DFT results

Ru on the Ga site (RuGa) in wurtzite GaN in P63mc, no. 186 (charge -1, spin 2, about Cs symmetry, nucleus: Ru with 4 N at 2.13 to 2.16 Å, part of the defect and with the most spin) was studied in r2SCAN on HSE06 geometries (remark: transition-metal guests' couplings missed their lab check; the ground state is unsure; the orbital term is left out, and may be large), where its isotropic HFCC of ¹⁰¹Ru equals 68.9 MHz and its dipolar hyperfine coupling T of ruthenium-101 (A∥ = a_iso + 2T) equals -7.90 MHz.